Simulation summary

Y2Ir2Ga3 (C2/m) by r²SCAN => permittivity at 633 nm (ε1) 0.47, permittivity at 633 nm (ε2) 14
C16H14 (No. 4) by r²SCAN+rVV10 => hole mass (along b) 2.2 m_e, hole mass (along a) 6.5 m_e
MgP8N14 (No. 63) by HSE06 => theoretical least direct gap 5.35 eV, theoretical band gap with spin-orbit coupling 5.30 eV
Ta4W3Mn (P4/mmm) by r²SCAN => nearest neighbours (Ta–Mn) 2.70 Å, nearest neighbours (Ta–W) 2.77 Å